- Sr₂Mg(BO₃)₂(001) in C2/m: r2SCAN+rVV10 surface energy σ 0.76 J m-2
- Zn2InSbO6 in R3: r2SCAN, harmonic 1D u_rms(In) at 298 K (r2SCAN) 0.0644 Å
- MnV₂O₅(100) in Cmcm: DFT (r2SCAN) surface energy σ 1.01 J m-2
- Hf₂BC in Cmcm: Ziman's formula (on r2SCAN's electron-phonon coupling, with PBEsol's spin-orbit correction) r2SCAN phonon-limited temperature coefficient of resistivity α at 300 K with any correction for spin-orbit coupling 0.452 % per K
- CdAs₂ in I4₁22: hybrid DFT (HSE06) calculated smallest valence-to-conduction band separation at the same k-point 1.50 eV
- La₂Zn₂O₅ in Pnma: r2SCAN+rVV10 calculated smallest valence-to-conduction band separation at the same k-point 2.11 eV
- chalcopyrite CdSiAs2 in I-42d, temperature: 300: Boltzmann equation in the hybrid HSE06 average lattice thermal conductivity at 300 K from the Boltzmann transport equation (HSE06) 8.44 W/(m·K), κL along the lowest-κ direction at 300 K (HSE06, BTE) 7.84 W/(m·K), ratio of maximum to minimum directional lattice thermal conductivity at 300 K from the Boltzmann transport equation with HSE06 1.11, average phonon broadening relative to mode frequency at 300 K from the BTE with the HSE06 hybrid functional 0.93 %
- BaZnCl₄ in Pnna: hybrid DFT (HSE06) calculated smallest valence-to-conduction band separation at the same k-point 6.17 eV, crystal density 3.24 g/cc, energy relative to competing phases -5 meV atom⁻¹
- Ho₂HgPb₃ in Amm2: r2SCAN, for the best-conducting or the mean polarisation lowest plasmon energy for the electric field along the most conductive direction or averaged over directions 12.30 eV
- Sr₂Zn₂As₃ in C2/m: ensemble Monte Carlo (on r2SCAN's valleys corrected by HSE06) (remark: with couplings borrowed from higher states) percentage fall in electron velocity from its maximum on doubling the field 11 %, peak electron drift velocity 0.81 10⁷ cm/s, applied field needed to bring electrons to 90% of their highest drift velocity 30 kV/cm, longitudinal electron mobility (∥ E, Monte Carlo) 380 cm²/Vs, average electron energy at 20 kV/cm 0.062 eV, mean electron velocity over the first 50 nm of travel (E = 20 kV/cm) 0.54 10⁷ cm/s
- LiPd(101̄1) in P6̄m2: PET-MAD ΔE_ads of undissociated H₂ (relaxed and computed with an ML potential) -0.12 eV
- CuCd₂InS₄ in I4̄2m: DFT (r2SCAN) crystal density 4.75 g/cc, energy relative to competing phases 11 meV atom⁻¹, cohesive energy of the solid 3.25 eV per atom
- AgAlTeS in Cc: r2SCANh volume 25.6 A^3/atom
- Ba₂SrMoO₆ in P2₁/c: r2SCANh magnetization M 0.00 μB/atom
- KAlF₄ in P4/mbm: DFT (r2SCAN) high-frequency dielectric constant ε∞ (r2SCAN) 1.95
- CuZn₃InS₅ in C222₁, temperature: 300, grain: 20: hybrid DFT (HSE06) largest principal value of the lattice thermal conductivity tensor at 300 K (HSE06, phonon BTE) 13.67 W/(m·K), average lattice thermal conductivity without isotope scattering at 300 K from the Boltzmann transport equation using HSE06 12.35 W/(m·K), relative weight of the four-phonon channel in the scattering of phonons that carry heat, from HSE06-based Boltzmann transport at 300 K 15.3 %, phonon MFP at 50% of cumulative κL at 300 K from the HSE06 Boltzmann transport equation 256.0 nm, κ_lat (a axis, 300 K, HSE06 BTE) 10.31 W/(m·K), lattice contribution to the thermal conductivity along b at 300 K (Boltzmann transport, HSE06 hybrid functional) 12.59 W/(m·K)
- Bi3InS6 in P21/m: optB86b-vdW magnetization M 0.00 μB/atom
- thiospinel MgCr₂S₄: Boltzmann equation in r2SCAN (remark: without scattering by spins) highest-to-lowest directional ratio of lattice thermal conductivity κl at 300 K obtained by solving the BTE with r2SCAN force constants 1.00, lattice contribution to the thermal conductivity along the least conducting axis at 300 K, calculated by solving the BTE with the r²SCAN functional 20.89 W/(m·K), average lattice thermal conductivity at 300 K (r2SCAN) 20.89 W/(m·K)
- CaTi₂SnO₆ in Pmc2₁: hybrid DFT (HSE06) calculated Eg 2.44 eV
- Ra₃Y₄O₉ in R32: a fit to the RPA's screening (on r2SCAN's bands) inverse screening length 1.38 Å⁻¹
- Cd₂Si₂As₃P(101) in C2: DFT (r2SCAN) surface energy σ 0.68 J m-2
- Sc3AsTe in P21/m: r2SCAN+rVV10 crystal density 4.99 g/cc, energy relative to competing phases 64 meV atom⁻¹, cohesive energy of the solid 4.83 eV per atom, total density of states (TDOS) at EF 0.54 per eV per atom
- Sc₆C₂O₃ in C2/m: DFT (r2SCAN) modulus of rigidity 109 GPa, Young's modulus E 263 GPa
- FeB-type MnB in Pnma, gap: HSE06, wavelength: 248, period: 100, width: 30, height: 150: an index that was given by hand (remark: with an index that was given by hand) polarization extinction ratio (PER) of the wire grid at 248 nm 29.0 dB, wire-grid polarizer transmittance at 248 nm 51 %, film n at 248 nm 1.84, k (film, λ = 248 nm) 2.90
- UNi₄Pt(111) in F4̄3m: DFT (r2SCAN) surface energy σ 2.19 J m-2
- Ba₄Sn₂Bi₅ in P2/m: r2SCAN+rVV10 smallest principal plasma frequency 2.31 eV, maximum plasma frequency over all directions 4.02 eV, plasma frequency for light polarized along a 3.73 eV, Drude plasma frequency for E ∥ b 2.31 eV, unscreened plasma frequency along c 4.02 eV, rms Fermi velocity 6.04 10⁵ m/s
- Ca3Ga2Ge3O12 in Ia-3d, temperature: 300: Boltzmann equation in PET-MAD, on a structure that the potential relaxed and DFT didn't average lattice thermal conductivity at 300 K from the Boltzmann transport equation with a machine-learned potential 7.35 W/(m·K), lattice thermal conductivity along the most conductive direction at 300 K from the Boltzmann transport equation with a machine-learned potential 7.35 W/(m·K), min. principal κL (300 K, BTE, MLIP) 7.35 W/(m·K), κL anisotropy (max/min) at 300 K from the phonon BTE with an ML potential 1.00, directionally averaged lattice thermal conductivity κL of the isotopically pure crystal at 300 K from the phonon BTE with an ML potential 7.41 W/(m·K), mean relative phonon linewidth at 300 K (BTE, machine-learning potential) 1.40 %
- MnTi2S6 in P-31m: DFT (r2SCAN) bulk modulus 28 GPa
- β-Ge3N4 in P63/m: DFT (PBEsol) crystal density 5.25 g/cc, energy relative to competing phases -150 meV atom⁻¹; vs experiment: Ge3N4 (phase not stated): density = 5.25 g/cm³ (300 K)
- SrLa₂Te₄ in I4̄2d: Boltzmann equation in r2SCAN+rVV10 off-diagonal share of the lattice thermal conductivity at 300 K from r2SCAN Boltzmann transport 13.86 %, highest-to-lowest directional ratio of lattice thermal conductivity κl at 300 K obtained by solving the BTE with r2SCAN force constants 1.06, lattice contribution to the thermal conductivity along the least conducting axis at 300 K, calculated by solving the BTE with the r²SCAN functional 1.28 W/(m·K), mean ratio of phonon line width to phonon frequency at 300 K (DFT-BTE, r2SCAN) 1.50 %, isotropic average of the lattice thermal conductivity tensor at 300 K (Boltzmann transport, r2SCAN meta-GGA) 1.30 W/(m·K)
- RbHI₂ in I4/mcm: hybrid DFT (HSE06) calculated Eg 4.78 eV
- Ba5Rh6O18 in Im-3: DFT (r2SCAN) crystal density 6.37 g/cc, energy relative to competing phases 156 meV atom⁻¹, cohesive energy of the solid 4.79 eV per atom, total density of states (TDOS) at EF 0.14 per eV per atom